{"compound": "Mn-doped ZnO (P63mc, 6.25% of Zn sites substituted, 2.6×10²¹ cm⁻³)", "system": "periodically repeated neutral dopants, lattice constants fixed at the undoped r2SCAN values, no SOC", "method": "TASK on r2SCAN geometries", "remark": "not checked against measurements; the valence band edge is ill-defined", "calculated mean position of the majority-spin Mn d level in the band gap with respect to the valence band top [eV]": 0.64, "calculated low-energy edge of the majority-spin manganese d level in the forbidden gap, referenced to the valence band top [eV]": 0.32, "calculated top of the majority-spin Mn d level in the gap above the valence band edge [eV]": 0.94, "occupation of the in-gap Mn d level in the majority-spin channel [%]": 100, "share on Mn of the majority-spin Mn d level in the gap [%]": 62}